Simulation summary

[r2SCAN+rVV10] GaBi₃SeTe₅ (space group Pm): average nearest-neighbor distance at the 6-coordinate Bi site = 3.094 Å
[r2SCAN] La6BiPSe4 (space group C2/m): average nearest-neighbor distance at the 6-coordinate Bi site = 3.202 Å